{"compound": "low-density amorphous structure of InGaZnO4 at 5.53 grams per cubic centimetre", "system": "O atom (bonded to 2 In, 1 Ga and 1 Zn; 2.27 Å from the defect) at interstitial H (charge -1; as a hydroxyl; nearest metals Zn at 2.4 Å, Ga at 2.5 Å, In at 2.5 Å, In at 2.8 Å and Ga at 3.2 Å)", "method": "r²SCAN", "remark": "such values missed their lab check; a learned potential made the glass; metals trap two of the electrons, and in HSE06 such forms are almost never as stable as charge +1; includes a lasting rearrangement of the glass", "¹⁷O quadrupole coupling constant (C_Q) [MHz]": 3.40, "η (EFG)": 0.75}
{"compound": "the gas-phase reaction AlBr3(NCMe) → AlBr3 + MeCN", "system": "NCMe: acetonitrile", "method": "ωB97M(2)//PBE0-D3(BJ)", "remark": "this method missed its lab check", "BDE at 298 K [kJ/mol]": 112.7}
{"compound": "amorphous HfO2 with 6.7 OH per nm²", "system": "reaction O-[C4H12NSi]* + HfCpCl3 → O-Hf(C5H5)Cl2* + [C4H12NSi]Cl (HfCpCl3 = trichloro(cyclopentadienyl)hafnium) at a full inhibitor layer of bis(dimethylamino)dimethylsilane (bound by SiMe2(NMe2)2 + H* → SiC4H12N* + C2H7N; 1.7 per nm²), less one molecule per cell,, 1.19 nm² cell", "method": "r²SCAN+rVV10", "remark": "one patch of a glass that a learned potential made", "Bader net atomic charge of the reacting O at the saddle point [e]": -1.32, "Bader net atomic charge of the reacting Si at the saddle point [e]": 2.93, "Bader net atomic charge of the reacting Hf at the saddle point [e]": 2.41, "Bader net atomic charge of the reacting Cl at the saddle point [e]": -0.75}
{"compound": "hydroxylated m-ZrO2(-111) surface (4.5 bridging OH/nm²)", "system": "reaction O-H* + Mo(MeCp)(CO)2(NO) → O-Mo(CO)2(NO)* + MeCpH (Mo(MeCp)(CO)2(NO) = dicarbonyl(methylcyclopentadienyl)(nitrosyl)molybdenum), in-plane cell area 1.33 nm²", "method": "rev-vdW-DF2//r²SCAN+rVV10", "remark": "r2SCAN+rVV10 missed its lab check on barriers", "surface reaction barrier starting from the adsorbed state [eV]": 1.04, "transition-state energy relative to the separated reactants [eV]": 0.22}
{"compound": "bare Ru(0001)", "system": "reaction Hf(NMe2)4 → Hf(NMe2)3* + NMe2* (Hf(NMe2)4 = tetrakis(dimethylamido)hafnium) at a full inhibitor layer of iodoethane (bound by EtI → C2H4* + I* + ½ H2; 2.5 per nm²), 1.57 nm² cell, gas at 10 Pa", "method": "transition-state theory on r²SCAN+rVV10", "remark": "not checked against measurements; from a constrained structure, not a true saddle; the inhibitors move aside, over an unknown barrier; the product can fall back, so it assumes a further step that takes 1 s; with estimated vibrations", "log10 of the net rate per site in s⁻¹ at 150 °C, for this reaction in the absence of competing ones": -19.2, "log10 of the net rate per site in s⁻¹ at 250 °C, for this reaction in the absence of competing ones": -19.3, "log10 of the net rate per site in s⁻¹ at 350 °C, for this reaction in the absence of competing ones": -19.4}
{"compound": "gas-phase electron–TiI2 collision process yielding the TiI⁺ fragment ion, a neutral I atom and 2 free electrons", "method": "CCSD(T)//ωB97X-D3(BJ)", "remark": "not checked against measurements; includes a large, rough spin-orbit shift", "thermodynamic energy threshold E_thr at 0 K [eV]": 10.46}
{"compound": "clean Si0.5Ge0.5(001)-2×1", "system": "band of the Si-Ge stretch of GeH3 bonded to Si (mixed with the motion of the slab's own bonds; one mode per cell) at the reacting site after the step GeH4(g) → GeH3* + H* (at the two atoms of one dimer (bare Si and bare Si)), 2.5 nm² per periodic cell", "method": "PBEsol", "remark": "the product may have lower forms", "average interatomic distance in the bonds that stretch [angstrom]": 2.375}
{"compound": "(101) surface of α-cristobalite SiO2 with a single-silanol density of 4.9 nm⁻²", "system": "F atom (in a molecule with no bond to the surface; bonded to H; accepting 2 H bonds from O, donating an H bond to O) of intact adsorbed HF, 0.61 nm⁻² coverage", "method": "r²SCAN ΔSCF on r²SCAN+rVV10 geometries", "remark": "its lab check passed, but had no case like this", "F 1s binding energy (referenced to the vacuum level of the adsorbate-free surface, calibrated to one measured line) [eV]": 692.52}